Fr2LiScBr2Cl4 in I4/mmm was studied in r²SCAN, where its hole eff. mass (directional harmonic avg.) equals 1.334 m_0. CuC2N2O2 in P-1 was studied in r2SCAN+D4 (remark: not the ground state), where its largest local magnetic moment (spin contribution) equals 0.687 μ_B. orthorhombic perovskite BaTiO3 (applied [001]–[010] shear of +1.5%) was studied in r²SCAN, where its avg. NN distance rNN equals 2.062 Å, its shortest Ba–X distance (X in the first shell) equals 2.771 Å and its longest Ba bond length in the first coordination shell equals 2.977 Å. La5YO9 in P3m1 was studied in GW (G0W0 from PBEsol), where its calculated lowest direct band-gap energy E_dir equals 5.661 eV. Ti2Zn2Sn in Cmmm (constrained to the Sc2Zn2Sn lattice) was studied in HSE, where its electronic density of states near the Fermi level (within about 0.2 eV) equals 0.577 states/eV per atom. Within r²SCAN, ZnTl2Cl2 in I4/mmm (on the lattice of HgTl2Cl2) is found to have a calculated lowest direct band-gap energy E_dir of 2.707 eV. Within GGA-PBEsol, Na2MgSnSe4 in I-4 is found to have a ΔEf of -0.86 eV/atom. Within r2SCAN+rVV10, Al2SeS in R3m (remark: doubtful: it includes the strain energy of another functional's geometry) is found to have a ΔEf of -0.57 eV/atom.